Task: estimate the DFT-LDA result for ordered AlP<sub>0.75</sub>As<sub>0.25</sub> [Amm2, No. 38].
Answer: average electron effective mass 0.30 m0

Task: estimate the PET-OMAD-S (machine-learned potential) result for Sr2Pt5Mg5 [Amm2].
Answer: bulk modulus K 77 GPa

Task: estimate the DFT-LDA result for wurtzite InAs [P6<sub>3</sub>mc, No. 186] (remark: doubtful).
Answer: VRH shear modulus G 25.48 GPa, Hill Young's modulus E<sub>H</sub> 66.99 GPa, single-crystal elastic constant C11 96.01 GPa, single-crystal elastic constant C12 49.22 GPa, single-crystal elastic constant C13 33.45 GPa and single-crystal elastic constant C33 117.4 GPa
Experimentally, InAs (F-43m) has a shear modulus of 28 GPa and a Young's modulus of 74 GPa.

Q: What does PET-OMat-S (machine-learned potential) give for Ge2Si3C3Sn2 [R3m] (-1% biaxial strain in the (0001) plane)?
A: The cell volume per atom is 16.8 Å³/atom.